Simulation summary

## α-gallium(III) nitride, Ag(Ga), charge 0, spin 1, about Cs symmetry, nucleus: N with 3 Ga at 1.93 to 1.95 Å and 1 Ag at 2.18 Å, with the most spin, mean of 2 alike
r²SCAN on HSE06 geometries results
¹⁴N nuclear quadrupole coupling constant: 2.24 MHz
∫(ρ↑ − ρ↓) dV over the atom's Voronoi cell: 0.433 electrons

## 2H-aluminium nitride, (Si(Al) + S(N)) complex, charge +1, spin 1/2, about Cs symmetry, nucleus: N with 1 Si at 1.77 Å and 3 Al at 1.91 to 1.94 Å, 1.77 Å from the atom with the most spin, mean of 2 alike
r²SCAN on HSE06 geometries results
¹⁴N nuclear quadrupole coupling constant: 0.94 MHz
∫(ρ↑ − ρ↓) dV over the atom's Voronoi cell: 0.076 electrons

## h-boron nitride, (Mg(B) + C(B)) complex, at the measured lattice, charge +1, spin 1/2, about C1 symmetry, nucleus: N with 3 B at 1.45 to 1.46 Å, 2.41 Å from the atom with the most spin
DD-PBE0 on HSE06 geometries results
remark: the sign means little, as η is near 1
¹⁴N nuclear quadrupole coupling constant: 0.26 MHz

## hexagonal lanthanum(III) oxide (P-3m1), (N(O) + Ge(La)) complex, charge +1, spin 1/2, on the O site with 4 La at a mean 2.39 Å, about C1 symmetry, nucleus: N with 1 Ge at 1.83 Å and 4 La at 2.61 to 3.26 Å, part of the defect and with the most spin
HSE results
remark: this charge is never the stable one; the sign means little, as η is near 1
¹⁴N nuclear quadrupole coupling constant: 4.73 MHz
EFG asymmetry parameter η: 0.97

## cubic yttrium(III) oxide, (V(Y) + N(O)) complex, charge -3, spin 1/2, on the Y site with 6 O at a mean 2.28 Å, about C1 symmetry, nucleus: N with 3 Y at 2.22 to 2.31 Å, part of the defect and with the most spin
r²SCAN on HSE06 geometries results
¹⁴N nuclear quadrupole coupling constant: 6.71 MHz
∫(ρ↑ − ρ↓) dV over the atom's Voronoi cell: 0.895 electrons

## beta-Si3N4 (P63/m), Si on N's site next to Ti on Si's site, charge 0, spin 1/2, on the N site with 3 Si at a mean 1.73 Å, about Cs symmetry, nucleus: N with 3 Si at 1.75 to 1.85 Å and 1 Ti at 2.35 Å, 2.35 Å from the atom with the most spin
r²SCAN on HSE06 geometries results
¹⁴N nuclear quadrupole coupling constant: -1.15 MHz
∫(ρ↑ − ρ↓) dV over the atom's Voronoi cell: 0.009 electrons

## anatase titania (I41/amd), (N(O) + N(O)) complex, charge -1, spin 1/2, about C1 symmetry, nucleus: N with 3 Ti at 1.96 to 2.05 Å, part of the defect and with the most spin
r²SCAN on HSE06 geometries results
remark: this charge is never the stable one
¹⁴N nuclear quadrupole coupling constant: 5.42 MHz
∫(ρ↑ − ρ↓) dV over the atom's Voronoi cell: 0.740 electrons

## sinoite (disilicon dinitride oxide), (O(N) + B(Si)) complex, charge +1, spin 1/2, about C1 symmetry, nucleus: N with 1 B at 1.55 Å and 2 Si at 1.82 to 1.84 Å, with the most spin
r²SCAN on HSE06 geometries results
¹⁴N nuclear quadrupole coupling constant: 2.64 MHz
∫(ρ↑ − ρ↓) dV over the atom's Voronoi cell: 0.672 electrons